Nb4MoN5 [R-3m], pressurized to 10 GPa
functional: DFT (r2SCAN)
remark: doubtful
density of states within about 0.2 eV of the Fermi level: 0.471 states/eV per atom

LaCrO2S [P4/mmm], with the lattice vectors of LaTiO2S
functional: DFT (PBE)
density of states within about 0.2 eV of the Fermi level: 0.467 states/eV per atom
spin polarisation near the Fermi level: 90.48 %

VNbC2 [P-6m2], -2% biaxial strain in the (0001) plane
functional: DFT (PBEsol)
density of states within about 0.2 eV of the Fermi level: 0.556 states/eV per atom
mean Fermi velocity: 3.722 10⁵ m/s
energy relative to the unstrained cell: 12.88 meV/atom
mean in-plane stress, positive in tension: -10.13 GPa

Be3PBi [Pmm2]
functional: revPBE+D3(BJ)
density of states within about 0.2 eV of the Fermi level: 0.164 states/eV per atom

TaZrS4 [P-6m2]
functional: DFT (LDA)
density of states within about 0.2 eV of the Fermi level: 0.459 states/eV per atom

gamma TiAl
functional: RPBE
density of states within about 0.2 eV of the Fermi level: 0.905 states/eV per atom
mean Fermi velocity: 3.696 10⁵ m/s

rock salt HfC, +3% equibiaxial strain in (110), other strain components zero
functional: DFT (r2SCAN)
density of states within about 0.2 eV of the Fermi level: 0.120 states/eV per atom
energy relative to the unstrained cell: 40.16 meV/atom
mean in-plane stress, positive in tension: 16.58 GPa

TaWS2Se2 [P3m1], -3% isotropic strain within the (0001) plane
functional: DFT (LDA)
density of states within about 0.2 eV of the Fermi level: 0.460 states/eV per atom

ordered InTe0.5S0.5 [R-3m], pressurized to 1 GPa
functional: PBEsol+D3(BJ)
density of states within about 0.2 eV of the Fermi level: 0.460 states/eV per atom
mean Fermi velocity: 7.659 10⁵ m/s

ordered W0.5Mo0.5N [P3m1]
functional: DFT (PBE)
density of states within about 0.2 eV of the Fermi level: 0.658 states/eV per atom
mean Fermi velocity: 3.129 10⁵ m/s

Al4C2Sn [R3m], pressurized to 8 GPa
functional: r2SCAN+rVV10
density of states within about 0.2 eV of the Fermi level: 0.218 states/eV per atom

PtTe2 [P-3m1]
functional: LDA+SOC
density of states within about 0.2 eV of the Fermi level: 0.445 states/eV per atom

WMo5 [P2/m], under uniaxial strain of -1.5% in the [100] direction, other dimensions fixed
functional: DFT (PBEsol)
density of states within about 0.2 eV of the Fermi level: 0.588 states/eV per atom
uniaxial stress, positive in tension: -6.809 GPa

Zr2TiPdSi4 [Pm], +4.5% strain applied along the [001] axis
functional: optB86b-vdW
density of states within about 0.2 eV of the Fermi level: 0.433 states/eV per atom

Pd2Si [P6_3/mmc], pressurized to 16 GPa
functional: rev-vdW-DF2
density of states within about 0.2 eV of the Fermi level: 0.415 states/eV per atom

PtSi [P6_3/mmc]
functional: DFT (PBE)
density of states within about 0.2 eV of the Fermi level: 0.364 states/eV per atom
mean Fermi velocity: 8.899 10⁵ m/s